Simulation summary

Formula & Space group & Method & Result \\
\hline
tetragonal B$_{2}$Cr$_{2}$Mn & P4/mbm & r2SCAN & average Bader charge of Cr 0.78 e; average Bader charge of Mn 0.38 e; average Bader charge of B -0.97 e \\
orthorhombic BaCdGeS$_{4}$ & Fdd2 & r2SCAN+rVV10 & average Bader charge of Ba 1.54 e; average Bader charge of Cd 0.94 e; average Bader charge of Ge 1.44 e; average Bader charge of S -0.98 e \\
trigonal Fr$_{3}$LuO$_{8}$P$_{2}$ & P$\bar{3}$m1 & r2SCAN & average Bader charge of Fr 0.88 e; average Bader charge of Lu 2.33 e; average Bader charge of P 3.85 e; average Bader charge of O -1.59 e \\
tetragonal As$_{2}$CuSc & P4/nmm & r2SCAN & average Bader charge of Sc 1.62 e; average Bader charge of Cu 0.11 e; average Bader charge of As -0.87 e \\
tetragonal ordered RuGe$_{0.2}$Si$_{0.8}$ & P4/mmm & r2SCAN & average Bader charge of Ru -0.69 e; average Bader charge of Ge 0.38 e; average Bader charge of Si 0.77 e \\
monoclinic C$_{5}$H$_{8}$N$_{4}$O$_{4}$ & Cc & r2SCAN+rVV10 & average Bader charge of C 1.41 e; average Bader charge of H 0.42 e; average Bader charge of O -1.25 e; average Bader charge of N -1.34 e \\
KCd2Cl5 & Cmcm & r2SCAN+rVV10 & average Bader charge of K 0.88 e; average Bader charge of Cd 1.22 e; average Bader charge of Cl -0.66 e \\
orthorhombic Ni$_{2}$PSi & Pmmn & r2SCAN & average Bader charge of Ni -0.13 e; average Bader charge of Si 0.52 e; average Bader charge of P -0.25 e \\
orthorhombic Au$_{6}$Cu$_{5}$Sc & Cmmm & r2SCAN & average Bader charge of Sc 1.71 e; average Bader charge of Cu 0.30 e; average Bader charge of Au -0.53 e \\
tetragonal AuBr$_{5}$Rb$_{2}$ & I4mm & r2SCAN+rVV10 & average Bader charge of Rb 0.86 e; average Bader charge of Au 0.46 e; average Bader charge of Br -0.44 e \\
tetragonal CoCrP$_{2}$Sr & I$\bar{4}$m2 & r2SCAN & average Bader charge of Sr 1.44 e; average Bader charge of Cr 0.88 e; average Bader charge of Co 0.09 e; average Bader charge of P -1.20 e \\
orthorhombic CuIrZn$_{2}$ & Pmmn & r2SCAN & average Bader charge of Ir -0.98 e; average Bader charge of Cu 0.13 e; average Bader charge of Zn 0.42 e \\
orthorhombic La$_{4}$NiO$_{8}$ & Cmmm & r2SCAN+U & average Bader charge of La 2.11 e; average Bader charge of Ni 1.44 e; average Bader charge of O -1.24 e \\
Ba2CuGe2O7 & P-421m & r2SCAN & average Bader charge of Ba 1.65 e; average Bader charge of Cu 1.21 e; average Bader charge of Ge 2.40 e; average Bader charge of O -1.33 e \\
La2Ni4PdSi3 & P-4m2 & r2SCAN & average Bader charge of La 1.55 e; average Bader charge of Ni -0.50 e; average Bader charge of Pd -0.58 e; average Bader charge of Si -0.18 e \\
rhombohedral NpRb$_{3}$Se$_{8}$Y$_{3}$ & R$\bar{3}$m & r2SCAN+rVV10 & average Bader charge of Rb 0.80 e; average Bader charge of Y 1.97 e; average Bader charge of Np 1.91 e; average Bader charge of Se -1.28 e \\